Simulation summary

[HISS] Sn3Si7 in I-4m2 (remark: doubtful): calculated bandgap energy = 0.27 eV
[PET-MAD-S 1.6 (machine-learned potential)] ordered Sn0.5Ge0.5Pb3 in P3m1: E_form = 0.21 eV atom⁻¹
[LDA] SnZrHfS6 in R3: calculated bandgap energy = 0.34 eV
[PBEsol] RhIrW2 in P4/mmm: incompressibility = 344 GPa
[r2SCAN] AlSbO4 in P21/c: lowest ω_opt(Γ) (< 0 if imaginary) = 154.4 cm^-1, average high-frequency dielectric constant = 3.666, polarization-averaged long-wavelength refractive index = 1.915
[mBJ] PbLi2GeSe4 in I-42m: hole effective mass (harmonic mean over directions) = 0.672 m0
[HISS] Ni2Co2Mn in C2/m: magnetic moment per atom = 1.84 μB per atom
[PBEsol+SOC] MoNiO3 in R-3, +2% equibiaxial strain in (0001): magnetic moment per atom = 0.20 μB per atom